Relaxed structures from a DFT study of these cases:
- tetrakis(dimethylamido)hafnium adsorbed on a full inhibitor layer of aniline (bound by aniline → C6H6N* + H*; 2.7 per nm²) on bare NiSi(010), in the setting Pnma, whose b is the shortest axis
- the reaction [C6H5N]H* + Hf(NMe2)4 → [C6H5N]Hf(NMe2)3* + HNMe2 (Hf(NMe2)4 = tetrakis(dimethylamido)hafnium) at a full inhibitor layer of aniline (bound by aniline → C6H6N* + H*; 2.7 per nm²) on bare NiSi(010), in the setting Pnma, whose b is the shortest axis
- the reaction Hf(NMe2)4 → C8H23HfN4* + H* (by C-H scission; Hf(NMe2)4 = tetrakis(dimethylamido)hafnium) at a full inhibitor layer of aniline (bound by aniline → C6H6N* + H*; 2.7 per nm²) on bare NiSi(010), in the setting Pnma, whose b is the shortest axis
- the reaction Hf(NMe2)4 → Hf(NMe2)3* + NMe2* (Hf(NMe2)4 = tetrakis(dimethylamido)hafnium) at a full inhibitor layer of aniline (bound by aniline → C6H6N* + H*; 2.7 per nm²) on bare NiSi(010), in the setting Pnma, whose b is the shortest axis
- tetrakis(dimethylamido)hafnium adsorbed on a full inhibitor layer of aniline (bound by aniline → C6H6N* + H*; 2.7 per nm²), less one molecule per cell, on bare NiSi(010), in the setting Pnma, whose b is the shortest axis
- the reaction [C6H5N]H* + Hf(NMe2)4 → [C6H5N]Hf(NMe2)3* + HNMe2 (Hf(NMe2)4 = tetrakis(dimethylamido)hafnium) at a full inhibitor layer of aniline (bound by aniline → C6H6N* + H*; 2.7 per nm²), less one molecule per cell, on bare NiSi(010), in the setting Pnma, whose b is the shortest axis
- the reaction Hf(NMe2)4 → Hf(NMe2)3* + NMe2* (Hf(NMe2)4 = tetrakis(dimethylamido)hafnium) at a full inhibitor layer of aniline (bound by aniline → C6H6N* + H*; 2.7 per nm²), less one molecule per cell, on bare NiSi(010), in the setting Pnma, whose b is the shortest axis
- the reaction Hf(NMe2)4 → C8H23HfN4* + H* (by C-H scission; Hf(NMe2)4 = tetrakis(dimethylamido)hafnium) at a full inhibitor layer of aniline (bound by aniline → C6H6N* + H*; 2.7 per nm²), less one molecule per cell, on bare NiSi(010), in the setting Pnma, whose b is the shortest axis

They can include metastable forms and reference structures, such as a clean host or a free molecule. Learned potentials proposed many of the starting structures, and made any amorphous part.

A slab (C26H45HfN7Ni40Si40), relaxed in r2SCAN+rVV10 with the first 32 atoms held:
159
Lattice="10.1792 0 0 0 11.0949 0 0 0 30" pbc="T T F"
Si 4.181 0.468 6
Si 9.271 0.468 6
Si 1.636 2.305 6
Si 6.726 2.305 6
Ni 5.048 3.819 6
Ni 10.138 3.819 6
Ni 2.503 4.502 6
Ni 7.593 4.502 6
Si 4.181 6.016 6
Si 9.271 6.016 6
Si 1.636 7.853 6
Si 6.726 7.853 6
Ni 5.048 9.367 6
Ni 10.138 9.367 6
Ni 2.503 10.049 6
Ni 7.593 10.049 6
Ni 2.586 1.045 7.674
Ni 7.676 1.045 7.674
Ni 0.041 1.728 7.674
Ni 5.131 1.728 7.674
Si 3.453 3.242 7.674
Si 8.543 3.242 7.674
Si 0.908 5.079 7.674
Si 5.998 5.079 7.674
Ni 2.586 6.593 7.674
Ni 7.676 6.593 7.674
Ni 0.041 7.276 7.674
Ni 5.131 7.276 7.674
Si 3.453 8.79 7.674
Si 8.543 8.79 7.674
Si 0.908 10.626 7.674
Si 5.998 10.626 7.674
Si 9.257 0.439 9.321
Si 4.168 0.46 9.333
Si 1.651 2.318 9.338
Si 6.721 2.301 9.328
Ni 5.043 3.817 9.328
Si 4.201 6.006 9.334
Si 9.238 6.026 9.347
Si 1.644 7.877 9.321
Ni 5.037 9.351 9.317
Ni 10.126 9.35 9.322
Ni 10.128 3.82 9.353
Ni 2.513 4.505 9.359
Ni 7.569 4.501 9.374
Si 6.735 7.83 9.364
Ni 7.568 10.03 9.37
Ni 2.49 10.054 9.365
Si 0.904 5.188 10.941
Ni 7.654 1.02 11.011
Ni 2.574 1.068 11.029
Ni 0.069 1.691 10.966
Ni 5.158 1.713 10.999
Si 8.523 3.122 10.964
Si 3.501 3.18 11.02
Ni 2.615 6.637 10.967
Ni 0.07 7.283 11.018
Ni 5.141 7.271 11.019
Si 8.564 8.727 11.005
Si 3.498 8.784 11.038
Si 0.864 10.64 11.011
Si 5.917 10.641 11.02
Si 5.971 5.11 11.056
Ni 7.692 6.608 11.109
Ni 10.121 3.818 12.31
Ni 7.61 4.442 12.415
Ni 2.433 4.481 12.355
Ni 7.522 10.002 12.405
Ni 2.447 10.076 12.447
Si 9.245 0.409 12.562
Si 4.12 0.477 12.624
Ni 5.022 3.837 12.608
Si 4.107 5.941 12.599
Si 1.666 7.959 12.608
Ni 4.981 9.449 12.645
Ni 10.076 9.376 12.581
Si 6.729 2.321 12.661
Si 1.645 2.366 12.701
Si 9.343 5.936 12.686
Si 6.624 7.875 12.692
H 9.373 1.022 13.921
H 4.14 1.041 14.009
H 4.093 6.471 14.002
H 1.931 7.383 13.964
H 8.465 8.727 14.197
H 7.596 10.904 14.411
C 6.577 1.705 14.46
H 7.428 5.377 14.481
C 9.736 6.338 14.52
C 6.436 7.288 14.502
N 9.448 8.768 14.493
H 2.268 10.675 14.453
N 4.986 3.548 14.644
C 1.529 2.276 14.693
N 4.859 9.14 14.673
H 0.429 2.29 14.796
H 4.006 3.346 14.839
H 9.894 4.232 14.831
H 3.875 8.89 14.784
H 1.859 3.293 14.949
C 7.062 0.526 15.04
H 5.18 4.461 15.06
C 6.94 6.128 15.103
H 9.524 9.566 15.117
H 4.987 10.05 15.117
C 9.785 7.57 15.186
H 0.685 10.955 15.172
C 5.779 2.507 15.274
C 9.979 5.205 15.307
C 5.664 8.12 15.32
C 1.759 11.068 15.371
N 2.102 1.341 15.648
H 2.035 10.4 16.196
C 6.843 0.204 16.372
H 2.697 4.737 16.432
C 6.826 5.888 16.466
C 10.11 7.66 16.538
C 5.622 2.25 16.633
C 0.093 5.273 16.659
C 5.559 7.912 16.691
H 9.681 1.032 16.753
H 7.22 10.363 16.773
H 7.257 4.988 16.891
H 10.135 8.638 17.013
H 4.311 5.038 17.109
C 6.16 1.099 17.19
H 8.667 2.389 17.242
H 5.029 2.924 17.24
H 0.269 4.359 17.216
C 0.175 6.515 17.28
C 6.178 6.815 17.276
H 4.967 8.589 17.292
C 3.262 4.828 17.364
H 3.965 10.507 17.386
C 9.379 1.635 17.615
Hf 2.237 1.895 17.631
H 2.876 5.721 17.877
H 6.025 0.897 18.247
N 3.138 3.643 18.185
H 8.822 0.98 18.301
N 0.339 2.243 18.259
H 0.407 6.59 18.337
H 6.103 6.656 18.346
H 2.999 9.426 18.414
C 3.607 10.348 18.407
N 2.866 0.4 18.868
H 4.496 10.155 19.028
H 9.385 3.803 19.126
H 4.934 3.977 19.264
C 10.121 3.031 19.403
C 3.857 3.802 19.432
H 0.805 3.537 19.843
H 3.481 4.663 20.006
H 3.763 2.909 20.055
C 2.42 0.241 20.235
H 9.654 2.409 20.182
H 1.788 10.443 20.358
H 1.833 1.105 20.554
H 3.27 0.137 20.926

A slab (C26H45HfN7Ni40Si40), relaxed in r2SCAN+rVV10 with the first 32 atoms held:
159
Lattice="10.1792 0 0 0 11.0949 0 0 0 30" pbc="T T F"
Si 4.181 0.468 6
Si 9.271 0.468 6
Si 1.636 2.305 6
Si 6.726 2.305 6
Ni 5.048 3.819 6
Ni 10.138 3.819 6
Ni 2.503 4.502 6
Ni 7.593 4.502 6
Si 4.181 6.016 6
Si 9.271 6.016 6
Si 1.636 7.853 6
Si 6.726 7.853 6
Ni 5.048 9.367 6
Ni 10.138 9.367 6
Ni 2.503 10.049 6
Ni 7.593 10.049 6
Ni 2.586 1.045 7.674
Ni 7.676 1.045 7.674
Ni 0.041 1.728 7.674
Ni 5.131 1.728 7.674
Si 3.453 3.242 7.674
Si 8.543 3.242 7.674
Si 0.908 5.079 7.674
Si 5.998 5.079 7.674
Ni 2.586 6.593 7.674
Ni 7.676 6.593 7.674
Ni 0.041 7.276 7.674
Ni 5.131 7.276 7.674
Si 3.453 8.79 7.674
Si 8.543 8.79 7.674
Si 0.908 10.626 7.674
Si 5.998 10.626 7.674
Si 1.599 2.433 9.229
Si 4.257 0.377 9.277
Si 9.205 0.415 9.29
Si 6.747 2.319 9.329
Ni 5.062 3.842 9.317
Ni 2.503 4.566 9.334
Ni 5.056 9.312 9.322
Ni 2.505 10 9.344
Ni 10.088 3.866 9.35
Ni 7.573 4.523 9.399
Si 4.205 6.054 9.366
Si 9.237 6.072 9.398
Si 1.621 7.835 9.352
Si 6.734 7.782 9.398
Ni 10.101 9.317 9.354
Ni 7.554 10 9.386
Ni 2.588 1.039 10.632
Ni 0.035 1.689 10.863
Ni 5.167 1.719 10.94
Si 3.508 3.2 10.903
Si 0.852 10.689 10.885
Si 8.524 3.159 10.999
Si 0.893 5.15 11.019
Ni 2.592 6.636 11.033
Si 5.945 10.621 11.04
Ni 7.657 1.043 11.053
Si 5.961 5.101 11.094
Ni 0.047 7.26 11.147
Ni 5.151 7.281 11.106
Si 8.517 8.721 11.062
Si 3.524 8.806 11.076
Ni 7.674 6.61 11.211
Si 1.773 2.186 12.423
Ni 0.004 3.674 12.378
Ni 2.464 4.369 12.395
Ni 2.405 10.217 12.351
Si 4.017 0.618 12.504
Ni 7.566 4.402 12.489
Ni 10.1 9.455 12.453
Ni 7.561 10.054 12.49
Si 9.297 0.459 12.607
Ni 4.962 3.778 12.592
Si 4.085 5.907 12.624
Si 1.67 8.055 12.638
Si 6.684 2.29 12.712
Ni 4.95 9.574 12.721
Si 9.337 5.829 12.776
Si 6.64 7.99 12.805
H 9.437 1.151 13.932
H 4.115 6.372 14.043
H 2.104 7.551 13.975
H 10.069 3.632 14.321
C 6.37 1.66 14.496
N 4.783 3.515 14.607
C 10.077 5.785 14.553
C 6.36 7.377 14.6
H 7.64 11.014 14.573
H 7.591 5.607 14.674
N 4.678 9.161 14.678
H 3.792 3.558 14.846
C 0.397 4.488 14.798
H 3.675 9.017 14.791
H 1.698 0.289 15.01
H 5.194 4.379 14.969
C 6.911 0.528 15.113
H 9.056 8.094 15.079
H 4.902 10.043 15.14
C 5.406 2.371 15.226
C 6.859 6.215 15.201
C 5.379 8.069 15.321
H 1.741 9.662 15.427
C 0.313 6.787 15.477
H 9.78 10.444 15.624
C 1.431 4.201 15.685
N 9.848 7.968 15.708
H 1.758 3.177 15.829
C 1.576 10.663 15.828
H 10.137 1.664 15.874
C 1.473 6.525 16.258
C 6.518 0.118 16.383
C 2.023 5.266 16.363
C 6.42 5.777 16.446
N 0.215 10.715 16.395
C 4.996 1.972 16.494
C 4.954 7.665 16.58
H 2.31 10.878 16.605
C 10.039 1.006 16.743
H 1.932 7.359 16.784
H 6.971 10.333 16.827
H 6.821 4.859 16.861
H 4.235 2.546 17.015
H 2.899 5.115 16.987
C 5.555 0.842 17.079
H 9.012 1.046 17.099
H 9.245 5.425 17.137
H 4.185 8.241 17.089
C 5.472 6.512 17.152
H 0.525 1.375 17.525
Hf 9.951 8.671 17.778
H 5.24 0.53 18.068
H 5.133 6.186 18.129
C 9.307 5.502 18.221
H 10.129 4.848 18.557
H 8.378 5.094 18.649
N 9.51 6.865 18.646
H 7.101 8.09 18.603
N 1.578 8.964 18.742
N 8.447 9.7 18.729
H 1.521 11.071 18.704
H 6.324 9.667 18.795
H 3.146 10.387 18.837
H 2.001 6.93 19.082
C 7.196 9.061 19.089
C 2.094 10.254 19.144
H 7.838 0.594 19.155
H 3.418 8.002 19.16
H 9.575 0.295 19.298
C 2.344 7.917 19.395
C 8.592 10.944 19.455
C 9.467 6.926 20.099
H 7.122 8.911 20.178
H 2.064 10.384 20.238
H 8.488 6.601 20.484
H 9.646 7.942 20.463
H 2.261 7.976 20.491
H 8.473 10.783 20.538
H 0.049 6.271 20.55

A slab (C24H38HfN6Ni40Si40), relaxed in r2SCAN+rVV10 with the first 32 atoms held:
149
Lattice="10.1792 0 0 0 11.0949 0 0 0 30" pbc="T T F"
Si 4.181 0.468 6
Si 9.271 0.468 6
Si 1.636 2.305 6
Si 6.726 2.305 6
Ni 5.048 3.819 6
Ni 10.138 3.819 6
Ni 2.503 4.502 6
Ni 7.593 4.502 6
Si 4.181 6.016 6
Si 9.271 6.016 6
Si 1.636 7.853 6
Si 6.726 7.853 6
Ni 5.048 9.367 6
Ni 10.138 9.367 6
Ni 2.503 10.049 6
Ni 7.593 10.049 6
Ni 2.586 1.045 7.674
Ni 7.676 1.045 7.674
Ni 0.041 1.728 7.674
Ni 5.131 1.728 7.674
Si 3.453 3.242 7.674
Si 8.543 3.242 7.674
Si 0.908 5.079 7.674
Si 5.998 5.079 7.674
Ni 2.586 6.593 7.674
Ni 7.676 6.593 7.674
Ni 0.041 7.276 7.674
Ni 5.131 7.276 7.674
Si 3.453 8.79 7.674
Si 8.543 8.79 7.674
Si 0.908 10.626 7.674
Si 5.998 10.626 7.674
Si 1.6 2.416 9.243
Si 4.244 0.387 9.287
Si 9.211 0.417 9.295
Si 6.742 2.309 9.33
Ni 5.062 3.836 9.319
Ni 2.506 4.557 9.337
Si 1.624 7.851 9.338
Ni 5.057 9.318 9.319
Ni 10.104 9.325 9.342
Ni 2.5 10.011 9.35
Ni 10.091 3.863 9.364
Ni 7.573 4.517 9.39
Si 4.212 6.045 9.356
Si 9.235 6.069 9.388
Si 6.741 7.794 9.392
Ni 7.559 10.004 9.392
Ni 2.576 1.039 10.681
Ni 0.03 1.682 10.881
Si 3.505 3.184 10.908
Si 0.838 10.675 10.917
Ni 5.166 1.711 10.95
Si 8.507 3.145 10.991
Si 0.896 5.174 11.003
Ni 2.603 6.641 10.999
Ni 7.652 1.031 11.058
Si 5.972 5.11 11.08
Ni 0.058 7.279 11.119
Ni 5.155 7.285 11.086
Si 8.542 8.737 11.071
Si 3.534 8.815 11.067
Si 5.943 10.606 11.05
Ni 7.687 6.616 11.188
Ni 10.165 3.708 12.333
Ni 2.459 4.389 12.367
Ni 2.412 10.206 12.364
Si 4.037 0.584 12.509
Si 1.738 2.227 12.459
Ni 7.572 4.41 12.478
Ni 10.109 9.456 12.524
Ni 7.556 10.037 12.503
Si 9.279 0.461 12.631
Ni 4.967 3.793 12.572
Si 4.088 5.915 12.597
Si 1.692 8.05 12.608
Si 6.679 2.296 12.707
Si 9.342 5.855 12.75
Ni 4.954 9.538 12.737
Si 6.646 7.955 12.79
H 2.143 7.515 13.922
H 9.395 1.154 13.957
H 4.104 6.371 14.019
C 6.337 1.678 14.488
H 9.988 3.847 14.544
H 9.123 8.479 14.536
N 4.813 3.591 14.593
H 7.629 5.535 14.598
C 9.991 5.998 14.554
C 6.396 7.302 14.574
H 7.486 10.942 14.553
N 4.689 9.053 14.691
H 3.823 3.623 14.836
H 3.689 8.903 14.833
H 5.216 4.463 14.943
C 0.218 4.736 15.031
C 6.798 0.505 15.094
H 4.92 9.936 15.15
C 5.438 2.457 15.232
C 6.936 6.152 15.162
N 9.889 8.407 15.207
H 1.577 11.026 15.198
C 0.228 7.127 15.311
C 5.423 7.975 15.321
H 3.27 11.024 15.658
H 10.024 1.253 16.015
C 2.254 0.036 16.057
C 1.129 4.55 16.063
C 1.282 6.933 16.243
C 6.389 0.127 16.367
H 2.178 1.072 16.426
H 1.406 3.548 16.373
C 6.59 5.735 16.443
C 5.08 2.132 16.533
C 1.718 5.679 16.623
C 5.059 7.571 16.601
H 1.821 7.802 16.62
H 8.552 1.885 16.739
H 6.75 10.293 16.792
H 7.042 4.837 16.853
C 9.481 1.34 16.958
C 5.555 0.961 17.105
H 4.399 2.78 17.077
H 4.275 8.109 17.123
Hf 0.045 9.435 17.052
N 1.954 10.147 17.079
C 5.655 6.457 17.178
H 2.526 5.59 17.343
N 9.199 0.037 17.537
H 10.076 1.963 17.643
H 9.056 6.62 17.696
H 3.895 10.053 17.899
H 5.264 0.696 18.113
H 5.373 6.141 18.176
C 2.852 10.206 18.206
H 7.595 0.845 18.64
H 2.815 0.086 18.722
C 9.318 6.954 18.701
N 9.877 8.291 18.673
C 8.476 0.208 18.784
H 2.605 9.429 18.935
H 10.031 6.227 19.114
H 8.14 10.344 19.181
H 8.408 6.924 19.317
H 9.099 0.7 19.548
C 0.046 8.769 19.994
H 0.439 9.789 19.953
H 0.812 8.133 20.464
H 9.353 8.781 20.663

A slab (C20H38HfN6Ni40Si40), relaxed in r2SCAN+rVV10 with the first 32 atoms held:
145
Lattice="10.1792 0 0 0 11.0949 0 0 0 27.5" pbc="T T F"
Si 4.181 0.468 6
Si 9.271 0.468 6
Si 1.636 2.305 6
Si 6.726 2.305 6
Ni 5.048 3.819 6
Ni 10.138 3.819 6
Ni 2.503 4.502 6
Ni 7.593 4.502 6
Si 4.181 6.016 6
Si 9.271 6.016 6
Si 1.636 7.853 6
Si 6.726 7.853 6
Ni 5.048 9.367 6
Ni 10.138 9.367 6
Ni 2.503 10.049 6
Ni 7.593 10.049 6
Ni 2.586 1.045 7.674
Ni 7.676 1.045 7.674
Ni 0.041 1.728 7.674
Ni 5.131 1.728 7.674
Si 3.453 3.242 7.674
Si 8.543 3.242 7.674
Si 0.908 5.079 7.674
Si 5.998 5.079 7.674
Ni 2.586 6.593 7.674
Ni 7.676 6.593 7.674
Ni 0.041 7.276 7.674
Ni 5.131 7.276 7.674
Si 3.453 8.79 7.674
Si 8.543 8.79 7.674
Si 0.908 10.626 7.674
Si 5.998 10.626 7.674
Si 4.172 0.26 9.166
Si 9.256 0.262 9.18
Si 1.618 2.501 9.173
Si 6.733 2.503 9.17
Ni 5.038 9.246 9.341
Ni 5.017 3.939 9.37
Ni 10.093 3.936 9.381
Ni 2.484 4.61 9.365
Ni 7.57 4.626 9.398
Si 4.184 6.112 9.403
Si 9.258 6.136 9.433
Si 1.637 7.764 9.401
Ni 10.118 9.254 9.353
Ni 2.461 9.931 9.38
Ni 7.547 9.913 9.406
Si 6.738 7.723 9.456
Ni 2.553 1.056 10.543
Ni 5.13 1.703 10.527
Ni 7.648 1.055 10.578
Ni 0.023 1.683 10.588
Si 3.425 3.138 10.87
Si 8.503 3.148 10.893
Si 0.831 10.656 10.945
Si 5.915 10.681 10.934
Si 0.922 5.079 11.181
Si 6.016 5.051 11.229
Ni 2.598 6.637 11.155
Ni 5.115 7.23 11.194
Ni 0.067 7.27 11.197
Si 8.566 8.824 11.23
Si 3.582 8.912 11.208
Ni 7.676 6.654 11.333
Ni 5.015 3.355 12.447
Ni 10.108 3.412 12.424
Ni 2.475 10.537 12.447
Si 9.341 0.806 12.531
Si 4.22 0.96 12.469
Si 1.666 1.865 12.518
Si 6.85 1.951 12.527
Ni 2.417 4.099 12.538
Ni 7.551 10.458 12.455
Ni 7.589 4.197 12.577
Si 4.095 5.609 12.689
Si 1.73 8.265 12.654
Ni 10.098 9.641 12.724
Si 9.326 5.721 12.801
Si 6.563 8.222 12.774
Ni 4.979 9.876 12.771
H 2.194 7.737 13.977
H 4.293 6.083 14.091
H 8.511 8.509 14.263
C 10.041 6.263 14.508
N 9.483 8.691 14.512
C 6.32 7.642 14.59
H 7.542 5.873 14.651
N 4.764 9.535 14.743
H 4.126 2.829 14.781
H 0.509 4.234 14.781
H 3.772 9.579 14.968
C 10.069 7.535 15.12
C 0.521 5.236 15.207
C 6.817 6.475 15.186
H 9.458 9.45 15.186
H 5.186 10.362 15.171
C 5.339 8.336 15.313
H 7.43 2.003 15.381
H 8.118 3.621 15.387
H 3.115 0.735 15.546
H 9.138 2.227 15.786
C 4.389 3.067 15.825
H 5.31 3.653 15.797
C 8.131 2.656 15.923
H 3.592 3.719 16.214
H 7.936 10.84 16.157
C 0.545 7.739 16.334
C 1.188 5.438 16.406
C 6.362 6.019 16.417
C 4.851 7.876 16.528
C 3.369 1.035 16.577
N 4.552 1.867 16.624
H 7.556 9.19 16.687
H 6.758 5.099 16.833
H 0.544 8.736 16.768
H 1.678 4.607 16.898
H 2.485 1.566 16.967
C 1.201 6.703 16.978
H 4.064 8.431 17.028
C 7.8 10.204 17.041
C 5.362 6.712 17.086
H 3.506 0.13 17.178
N 7.759 2.781 17.315
H 8.773 4.61 17.646
H 8.774 10.139 17.558
Hf 6.178 1.605 17.828
H 1.704 6.881 17.921
N 6.762 10.729 17.904
H 4.975 6.344 18.03
H 9.7 3.168 18.055
C 8.686 3.597 18.065
H 6.225 8.84 18.688
C 6.528 9.84 19.026
H 8.363 3.689 19.104
H 3.576 2.646 19.401
H 7.434 9.711 19.64
N 5.562 2.066 19.694
H 5.739 10.233 19.671
C 4.294 2.52 20.214
H 7.497 1.503 20.306
C 6.553 1.868 20.732
H 4.39 3.483 20.736
H 3.871 1.803 20.934
H 6.778 2.8 21.271
H 6.226 1.125 21.475

A slab (C20H38HfN6Ni40Si40), relaxed in r2SCAN+rVV10 with the first 32 atoms held:
145
Lattice="10.1792 0 0 0 11.0949 0 0 0 27.5" pbc="T T F"
Si 4.181 0.468 6
Si 9.271 0.468 6
Si 1.636 2.305 6
Si 6.726 2.305 6
Ni 5.048 3.819 6
Ni 10.138 3.819 6
Ni 2.503 4.502 6
Ni 7.593 4.502 6
Si 4.181 6.016 6
Si 9.271 6.016 6
Si 1.636 7.853 6
Si 6.726 7.853 6
Ni 5.048 9.367 6
Ni 10.138 9.367 6
Ni 2.503 10.049 6
Ni 7.593 10.049 6
Ni 2.586 1.045 7.674
Ni 7.676 1.045 7.674
Ni 0.041 1.728 7.674
Ni 5.131 1.728 7.674
Si 3.453 3.242 7.674
Si 8.543 3.242 7.674
Si 0.908 5.079 7.674
Si 5.998 5.079 7.674
Ni 2.586 6.593 7.674
Ni 7.676 6.593 7.674
Ni 0.041 7.276 7.674
Ni 5.131 7.276 7.674
Si 3.453 8.79 7.674
Si 8.543 8.79 7.674
Si 0.908 10.626 7.674
Si 5.998 10.626 7.674
Si 4.173 0.259 9.167
Si 9.256 0.261 9.18
Si 1.618 2.501 9.172
Si 6.731 2.503 9.171
Ni 5.038 9.245 9.342
Ni 5.017 3.939 9.37
Ni 10.093 3.937 9.381
Ni 2.484 4.61 9.366
Ni 7.57 4.626 9.399
Si 4.183 6.113 9.403
Si 9.258 6.137 9.434
Si 1.638 7.764 9.402
Ni 10.118 9.253 9.354
Ni 2.46 9.931 9.381
Ni 7.546 9.913 9.407
Si 6.737 7.724 9.455
Ni 2.552 1.056 10.542
Ni 5.129 1.702 10.528
Ni 7.648 1.054 10.577
Ni 0.023 1.682 10.586
Si 3.425 3.139 10.872
Si 8.503 3.146 10.893
Si 0.831 10.655 10.947
Si 5.915 10.68 10.936
Si 0.923 5.08 11.182
Si 6.014 5.052 11.229
Ni 2.598 6.638 11.157
Ni 5.114 7.231 11.194
Ni 0.066 7.271 11.199
Si 8.567 8.827 11.232
Si 3.585 8.916 11.211
Ni 7.675 6.655 11.332
Ni 5.016 3.356 12.448
Ni 10.108 3.41 12.422
Ni 2.476 10.539 12.449
Si 9.344 0.81 12.532
Si 4.219 0.965 12.474
Si 1.668 1.868 12.515
Si 6.847 1.946 12.528
Ni 2.418 4.099 12.539
Ni 7.554 10.462 12.456
Ni 7.587 4.195 12.576
Si 4.096 5.61 12.692
Si 1.73 8.268 12.654
Ni 10.097 9.644 12.728
Si 9.322 5.72 12.797
Si 6.563 8.227 12.771
Ni 4.981 9.882 12.776
H 2.197 7.741 13.977
H 4.298 6.087 14.093
H 8.515 8.51 14.275
C 10.039 6.255 14.503
N 9.49 8.686 14.519
H 7.541 5.877 14.639
C 6.325 7.65 14.588
N 4.77 9.544 14.749
H 4.147 2.81 14.829
H 0.497 4.222 14.765
H 3.777 9.58 14.974
C 10.078 7.526 15.118
C 0.52 5.224 15.193
C 6.825 6.484 15.181
H 9.475 9.444 15.194
H 5.184 10.377 15.175
C 5.355 8.35 15.32
H 7.463 1.967 15.391
H 8.142 3.589 15.388
H 3.117 0.732 15.593
H 9.17 2.203 15.792
H 5.349 3.616 15.837
C 8.161 2.625 15.928
C 4.424 3.036 15.872
H 7.935 10.805 16.196
H 3.638 3.691 16.277
C 0.572 7.725 16.323
C 1.202 5.42 16.385
C 6.387 6.035 16.42
C 4.885 7.898 16.546
C 3.4 1.006 16.624
N 4.59 1.828 16.658
H 7.559 9.16 16.743
H 6.786 5.115 16.832
H 0.586 8.721 16.756
H 1.694 4.584 16.868
C 1.23 6.684 16.957
H 2.53 1.532 17.052
C 5.401 6.736 17.102
H 4.109 8.459 17.056
C 7.816 10.173 17.087
H 3.548 0.085 17.199
N 7.789 2.757 17.32
H 8.792 4.595 17.635
H 8.8 10.107 17.583
Hf 6.217 1.585 17.866
H 1.75 6.859 17.891
N 6.8 10.711 17.968
H 9.727 3.163 18.061
C 8.71 3.586 18.063
H 5.03 6.375 18.055
H 6.251 8.837 18.782
H 8.385 3.686 19.101
C 6.579 9.836 19.102
H 3.636 2.702 19.414
N 5.609 2.09 19.723
H 7.497 9.696 19.695
H 5.814 10.249 19.763
C 4.356 2.6 20.228
H 7.538 1.52 20.348
H 4.48 3.586 20.699
C 6.606 1.926 20.763
H 3.922 1.932 20.987
H 6.853 2.88 21.251
H 6.271 1.229 21.545

A slab (C12H14N2Ni40Si40), relaxed in r2SCAN+rVV10 with the first 32 atoms held:
108
Lattice="10.1792 0 0 0 11.0949 0 0 0 25" pbc="T T F"
Si 4.181 0.468 6
Si 9.271 0.468 6
Si 1.636 2.305 6
Si 6.726 2.305 6
Ni 5.048 3.819 6
Ni 10.138 3.819 6
Ni 2.503 4.502 6
Ni 7.593 4.502 6
Si 4.181 6.016 6
Si 9.271 6.016 6
Si 1.636 7.853 6
Si 6.726 7.853 6
Ni 5.048 9.367 6
Ni 10.138 9.367 6
Ni 2.503 10.049 6
Ni 7.593 10.049 6
Ni 2.586 1.045 7.674
Ni 7.676 1.045 7.674
Ni 0.041 1.728 7.674
Ni 5.131 1.728 7.674
Si 3.453 3.242 7.674
Si 8.543 3.242 7.674
Si 0.908 5.079 7.674
Si 5.998 5.079 7.674
Ni 2.586 6.593 7.674
Ni 7.676 6.593 7.674
Ni 0.041 7.276 7.674
Ni 5.131 7.276 7.674
Si 3.453 8.79 7.674
Si 8.543 8.79 7.674
Si 0.908 10.626 7.674
Si 5.998 10.626 7.674
Si 4.174 0.265 9.17
Si 9.254 0.267 9.186
Si 1.62 2.497 9.176
Si 6.733 2.496 9.177
Ni 5.037 9.249 9.34
Ni 5.017 3.935 9.369
Ni 10.096 3.933 9.38
Ni 2.485 4.607 9.364
Ni 7.571 4.622 9.394
Si 4.182 6.108 9.399
Si 9.26 6.131 9.429
Si 6.737 7.73 9.449
Si 1.64 7.766 9.399
Ni 10.121 9.257 9.351
Ni 2.463 9.933 9.38
Ni 7.547 9.919 9.406
Ni 5.129 1.704 10.54
Ni 2.555 1.057 10.551
Ni 7.65 1.059 10.601
Ni 0.024 1.683 10.594
Si 3.426 3.14 10.876
Si 8.504 3.15 10.891
Si 0.837 10.654 10.949
Si 5.912 10.687 10.934
Si 0.931 5.077 11.183
Si 6.007 5.051 11.22
Ni 2.6 6.637 11.152
Ni 5.113 7.229 11.183
Ni 0.071 7.269 11.189
Si 8.572 8.818 11.219
Si 3.585 8.914 11.209
Ni 7.675 6.648 11.312
Ni 10.109 3.418 12.42
Ni 7.556 10.44 12.439
Si 9.339 0.797 12.529
Si 4.223 0.974 12.5
Si 1.664 1.863 12.522
Ni 5.017 3.358 12.455
Ni 2.481 10.537 12.453
Si 6.866 1.97 12.566
Ni 2.422 4.095 12.551
Ni 7.587 4.212 12.564
Si 4.096 5.611 12.696
Si 1.733 8.265 12.654
Ni 10.097 9.636 12.724
Si 9.319 5.73 12.783
Si 6.57 8.211 12.75
Ni 4.987 9.869 12.766
H 2.19 7.73 13.976
H 4.304 6.133 14.078
H 8.507 8.509 14.271
C 10.017 6.256 14.496
N 9.48 8.687 14.519
H 7.486 5.804 14.567
C 6.367 7.641 14.57
H 0.443 4.213 14.753
N 4.866 9.574 14.762
C 6.838 6.454 15.145
C 10.065 7.523 15.114
H 3.894 9.653 15.052
H 5.34 10.415 15.089
C 0.482 5.213 15.183
H 9.46 9.442 15.198
C 5.464 8.388 15.342
C 0.56 7.709 16.32
C 1.174 5.398 16.372
C 6.449 6.036 16.41
C 5.062 7.98 16.606
H 1.668 4.558 16.844
H 6.829 5.1 16.801
H 0.577 8.702 16.762
C 1.216 6.662 16.944
C 5.558 6.802 17.149
H 4.342 8.579 17.156
H 1.744 6.831 17.875
H 5.234 6.478 18.131
